First-principles data

GaP (gallium phosphide), Nb-on-Ga substitution, charge +1, spin 1/2, about D2d symmetry, nucleus: P with 4 Ga at 2.35 to 2.36 Å, 5.96 Å from the atom with the most spin, mean of 8 alike by HSE06 (remark: the isotropic part lacks core polarization) -> ³¹P HFC Axx (principal value of smallest magnitude) 4.41 MHz, median-magnitude eigenvalue of A(³¹P) 4.59 MHz, strongest principal phosphorus-31 hyperfine coupling 7.02 MHz